Simulation summary

* the aqueous oxidation of the Si-Si bond of Si(OH)3-SiH2BH3⁻ (a cluster model of boron-doped silicon) by H2O2, 3 further explicit waters, etchant at 1 mol/L, one-step oxidation: ωB97M-V/SMD//B3LYP-D4 (remark: this method missed its lab check) contribution of the gas-phase electronic energy to Δ‡G at T = 25 °C -10.9 kJ mol⁻¹, continuum solvation component of the Gibbs free energy barrier at 25 °C 63.1 kJ mol⁻¹, ZPE part of the Gibbs barrier (25 °C) 10.7 kJ mol⁻¹, ΔH_therm contribution to ΔG‡(25 °C) -7.6 kJ mol⁻¹, −TΔS contribution to ΔG‡ at 25 °C 69.1 kJ mol⁻¹
* H3PO4-mediated Si–N bond hydrolysis in SiF3–NHSi(CH3)3 (SiCN cluster model) in water, explicit solvation by 3 further H2O, 1 mol dm⁻³ etchant, by an associative mechanism: ωB97M-V/SMD//B3LYP-D4 (remark: this method missed its lab check; ωB97M-V's Si-N barriers are far below those from measured etch rates) contribution of the gas-phase electronic energy to Δ‡G at T = 25 °C 122.2 kJ mol⁻¹, continuum solvation component of the Gibbs free energy barrier at 25 °C -43.2 kJ mol⁻¹, ZPE part of the Gibbs barrier (25 °C) -14.6 kJ mol⁻¹, ΔH_therm contribution to ΔG‡(25 °C) 1.2 kJ mol⁻¹, −TΔS contribution to ΔG‡ at 25 °C -5.3 kJ mol⁻¹
* wet-etch step in which HF, with H3O⁺ present, breaks the Si-Si bond of SiHF-Si on an edge of a ten-atom silicon cluster terminated by H (cluster model of the (100) Si face), in aqueous solution, 3 extra explicit H2O, [preassociated etchant] = 1 M, associative mechanism: ωB97M-V/SMD//B3LYP-D4 (remark: this method missed its lab check; B3LYP-D4 and ωB97M-V disagree, so the saddle may be misplaced) contribution of the gas-phase electronic energy to Δ‡G at T = 25 °C 88.9 kJ mol⁻¹, continuum solvation component of the Gibbs free energy barrier at 25 °C -47.5 kJ mol⁻¹, ZPE part of the Gibbs barrier (25 °C) 3.3 kJ mol⁻¹, ΔH_therm contribution to ΔG‡(25 °C) 1.9 kJ mol⁻¹, −TΔS contribution to ΔG‡ at 25 °C 53.3 kJ mol⁻¹
* the aqueous cleavage of the Si-O bond of Si(OSiH3)F2-OSiH3 (a cluster model of SiO2) by water, 1 further explicit water, in pure water, associative path: ωB97M-V/SMD//B3LYP-D4 (remark: this method missed its lab check) contribution of the gas-phase electronic energy to Δ‡G at T = 25 °C 49.4 kJ mol⁻¹, continuum solvation component of the Gibbs free energy barrier at 25 °C -36.2 kJ mol⁻¹, ZPE part of the Gibbs barrier (25 °C) 9.1 kJ mol⁻¹, ΔH_therm contribution to ΔG‡(25 °C) -8.4 kJ mol⁻¹, −TΔS contribution to ΔG‡ at 25 °C 57.6 kJ mol⁻¹
* aqueous-phase Si–N bond cleavage of Si(SiH3)2(NH2)–NHSiH3 (Si-rich nitride cluster) by H3PO4, explicit solvation by 3 further H2O, 1 mol dm⁻³ etchant, by an associative mechanism: ωB97M-V/SMD//B3LYP-D4 (remark: this method missed its lab check; rough, as its top isn't a saddle; ωB97M-V's Si-N barriers are far below those from measured etch rates) contribution of the gas-phase electronic energy to Δ‡G at T = 25 °C -2.5 kJ mol⁻¹, continuum solvation component of the Gibbs free energy barrier at 25 °C -48.8 kJ mol⁻¹, ZPE part of the Gibbs barrier (25 °C) 15.3 kJ mol⁻¹, ΔH_therm contribution to ΔG‡(25 °C) -1.5 kJ mol⁻¹, −TΔS contribution to ΔG‡ at 25 °C 56.6 kJ mol⁻¹
* the aqueous cleavage of the Ge-Si bond of GeH2(SiH3)-SiH3 (a cluster model of SiGe) by HF with H3O⁺, 3 further explicit waters, etchant at 1 mol/L, its parts already together, dissociative path: ωB97M-V/SMD//B3LYP-D4 (remark: this method missed its lab check; ωB97M-V's barriers for Ge and SiGe are far above those from measured etch rates) contribution of the gas-phase electronic energy to Δ‡G at T = 25 °C 90.2 kJ mol⁻¹, continuum solvation component of the Gibbs free energy barrier at 25 °C 49.2 kJ mol⁻¹, ZPE part of the Gibbs barrier (25 °C) -1.0 kJ mol⁻¹, ΔH_therm contribution to ΔG‡(25 °C) 3.7 kJ mol⁻¹, −TΔS contribution to ΔG‡ at 25 °C 44.9 kJ mol⁻¹
* hydrolysis of the Ge-H bond of Ge(GeH3)(SiH3)2-H (SiGe cluster model) in water, microsolvated by 3 additional waters, in pure water, direct adduct-free channel: ωB97M-V/SMD//B3LYP-D4 (remark: this method missed its lab check; ωB97M-V's barriers for Ge and SiGe are far above those from measured etch rates) contribution of the gas-phase electronic energy to Δ‡G at T = 25 °C 237.5 kJ mol⁻¹, continuum solvation component of the Gibbs free energy barrier at 25 °C -75.1 kJ mol⁻¹, ZPE part of the Gibbs barrier (25 °C) -10.9 kJ mol⁻¹, ΔH_therm contribution to ΔG‡(25 °C) 1.9 kJ mol⁻¹, −TΔS contribution to ΔG‡ at 25 °C 40.5 kJ mol⁻¹
* hydrolysis of the Si–O bond of Si(CH3)2F-OSiH3 (a low-k organosilicate cluster model) in aqueous solution, associative pathway in pure water, 3 extra explicit H2O: ωB97M-V/SMD//B3LYP-D4 (remark: this method missed its lab check) contribution of the gas-phase electronic energy to Δ‡G at T = 25 °C 70.2 kJ mol⁻¹, continuum solvation component of the Gibbs free energy barrier at 25 °C -28.2 kJ mol⁻¹, ZPE part of the Gibbs barrier (25 °C) 6.5 kJ mol⁻¹, ΔH_therm contribution to ΔG‡(25 °C) -1.6 kJ mol⁻¹, −TΔS contribution to ΔG‡ at 25 °C 47.9 kJ mol⁻¹
* Si-N bond-breaking reaction in wet etching of silicon nitride by aqueous F⁻ (cluster model Si(OH)3-NHSiH3), explicit solvation by 6 further H2O, 1 mol dm⁻³ etchant, by an associative mechanism: ωB97M-V/SMD//B3LYP-D4 (remark: this method missed its lab check; ωB97M-V's Si-N barriers are far below those from measured etch rates) contribution of the gas-phase electronic energy to Δ‡G at T = 25 °C -66.5 kJ mol⁻¹, continuum solvation component of the Gibbs free energy barrier at 25 °C 50.0 kJ mol⁻¹, ZPE part of the Gibbs barrier (25 °C) 4.8 kJ mol⁻¹, ΔH_therm contribution to ΔG‡(25 °C) -4.1 kJ mol⁻¹, −TΔS contribution to ΔG‡ at 25 °C 63.7 kJ mol⁻¹
* aqueous-phase scission of the zirconium–oxygen bond in ZrF3-OZr(OH)3 (a molecular model for ZrO2) by H2O2 (whose oxygen–oxygen bond stays intact), plus 3 explicit H2O, etchant conc. 1 M, route beginning with attachment of the incoming group to the metal: ωB97M-V/SMD//B3LYP-D4 (remark: this method missed its lab check; the metal has fewer neighbors than in many solids, so may react far more easily than its film; the metal may hold too few waters; ωB97M-V's barriers on metals are below measured ones; forms with a further bridge, which can be much lower, were left out) contribution of the gas-phase electronic energy to Δ‡G at T = 25 °C 64.4 kJ mol⁻¹, continuum solvation component of the Gibbs free energy barrier at 25 °C -14.6 kJ mol⁻¹, ZPE part of the Gibbs barrier (25 °C) 2.4 kJ mol⁻¹, ΔH_therm contribution to ΔG‡(25 °C) -4.6 kJ mol⁻¹, −TΔS contribution to ΔG‡ at 25 °C 8.4 kJ mol⁻¹
* oxidative attack of Br2 on the Ge–Si bond of the GeH2(SiH3)–SiH3 cluster model of SiGe in water, etchant conc. 1 M, single-step oxidation, 3 added explicit H₂O: ωB97M-V/SMD//B3LYP-D4 (remark: this method missed its lab check; ωB97M-V's barriers for Ge and SiGe are far above those from measured etch rates) contribution of the gas-phase electronic energy to Δ‡G at T = 25 °C 68.4 kJ mol⁻¹, continuum solvation component of the Gibbs free energy barrier at 25 °C -15.1 kJ mol⁻¹, ZPE part of the Gibbs barrier (25 °C) 4.6 kJ mol⁻¹, ΔH_therm contribution to ΔG‡(25 °C) 2.5 kJ mol⁻¹, −TΔS contribution to ΔG‡ at 25 °C 49.2 kJ mol⁻¹
* Si–O bond-breaking reaction of the SiO2 model cluster Si(OSiH3)(OH)2-OH with HF and H3PO4 in water, 3 extra explicit H2O, [preassociated etchant] = 1 M, associative mechanism: ωB97M-V/SMD//B3LYP-D4 (remark: this method missed its lab check) contribution of the gas-phase electronic energy to Δ‡G at T = 25 °C -74.8 kJ mol⁻¹, continuum solvation component of the Gibbs free energy barrier at 25 °C 53.8 kJ mol⁻¹, ZPE part of the Gibbs barrier (25 °C) 15.2 kJ mol⁻¹, ΔH_therm contribution to ΔG‡(25 °C) -5.6 kJ mol⁻¹, −TΔS contribution to ΔG‡ at 25 °C 68.0 kJ mol⁻¹
* the aqueous cleavage of the Si-C bond of Si(OH)-CH2 at a corner of the cage Si4(CH2)6, whose other corners bear H (a cluster model of SiC) by water, 3 further explicit waters, in pure water, dissociative path: ωB97M-V/SMD//B3LYP-D4 (remark: this method missed its lab check) contribution of the gas-phase electronic energy to Δ‡G at T = 25 °C 167.8 kJ mol⁻¹, continuum solvation component of the Gibbs free energy barrier at 25 °C -1.6 kJ mol⁻¹, ZPE part of the Gibbs barrier (25 °C) -4.7 kJ mol⁻¹, ΔH_therm contribution to ΔG‡(25 °C) -1.5 kJ mol⁻¹, −TΔS contribution to ΔG‡ at 25 °C 48.5 kJ mol⁻¹
* aqueous H2O2/F⁻ oxidation of the Ge-Si bond in a Ge(SiH3)2(OH)-SiH3 cluster representing SiGe, 1 mol dm⁻³ preassociated etchant, 3 further water molecules treated explicitly, oxidation in more than one elementary step: ωB97M-V/SMD//B3LYP-D4 (remark: this method missed its lab check; ωB97M-V's barriers for Ge and SiGe are far above those from measured etch rates) contribution of the gas-phase electronic energy to Δ‡G at T = 25 °C -57.4 kJ mol⁻¹, continuum solvation component of the Gibbs free energy barrier at 25 °C 76.4 kJ mol⁻¹, ZPE part of the Gibbs barrier (25 °C) -1.2 kJ mol⁻¹, ΔH_therm contribution to ΔG‡(25 °C) 0.6 kJ mol⁻¹, −TΔS contribution to ΔG‡ at 25 °C 51.1 kJ mol⁻¹